Calculated properties

WZ AsGa, lead dopant on a gallium site (PbGa), 1 in 24; r2SCAN+rVV10 (remark: doubtful); net μ_spin per cell 0.250 μ_B; maximum spin magnetic moment on a single atom 0.023 μ_B
cubic SrF2 (Fm-3m), neutral H interstitial, 24-atom cell; DFT-LDA; net μ_spin per cell 1 μ_B; maximum spin magnetic moment on a single atom 0.233 μ_B
Ge4SSe3, antimony dopant on a sulfur site (SbS) in a sheet, 1 in 4; revPBE (remark: doubtful); net μ_spin per cell 0.313 μ_B; maximum spin magnetic moment on a single atom 0.034 μ_B
CuPt-ordered AlAs2Ga, neutral gallium on the arsenic site (GaAs) (next to 1 Al and 3 Ga), 64-atom cell; GGA-PBE (remark: doubtful: the moment doesn't fit the electron count, so bands are partly filled on this k-mesh); net μ_spin per cell 1.251 μ_B; maximum spin magnetic moment on a single atom 0.106 μ_B
Hf3N4O6Ti3 (Amm2), phosphorus dopant on an oxygen site (PO) (next to 1 Hf and 2 Ti), 1 in 18; r2SCAN+D3(BJ); net μ_spin per cell 1 μ_B; maximum spin magnetic moment on a single atom 0.291 μ_B
HfSSe (P3m1), chlorine dopant on a sulfur site (ClS), 1 in 9; GGA-PBE (remark: doubtful); net μ_spin per cell 0.000 μ_B; maximum spin magnetic moment on a single atom 0.000 μ_B
Li4H8O4Br3Cl (Pm), Ni substituting for Li (site 3 of 3), 25% Ni; GGA-PBEsol; net μ_spin per cell 1 μ_B; maximum spin magnetic moment on a single atom 0.893 μ_B
MgSe2Zn (P3m1), neutral missing zinc atom (VZn), 36-atom cell; GGA-PBE; net μ_spin per cell 1.999 μ_B; maximum spin magnetic moment on a single atom 0.211 μ_B
In7As6Sb (R3m), Hg substituting for In (site 1 of 7), 14.3% Hg; r²SCAN (remark: doubtful); net μ_spin per cell 0.228 μ_B; maximum spin magnetic moment on a single atom 0.106 μ_B
graphite (C) (P63/mmc), neutral carbon self-interstitial (C_i), 36-atom cell; GGA-PBE (remark: doubtful: the moment doesn't fit the electron count, so bands are partly filled on this k-mesh); net μ_spin per cell 1.786 μ_B; maximum spin magnetic moment on a single atom 0.329 μ_B
In2GaAl3N6 (P3m1), Si substituting for N (site 6 of 6), 1 in 18; r2SCAN+D3(BJ)-ATM; net μ_spin per cell 1 μ_B; maximum spin magnetic moment on a single atom 0.229 μ_B
Hg2MnS3 (I-4m2), bismuth dopant on a mercury site (BiHg), 1 in 8; GGA-PBEsol (remark: doubtful); net μ_spin per cell 0.065 μ_B; maximum spin magnetic moment on a single atom 3.732 μ_B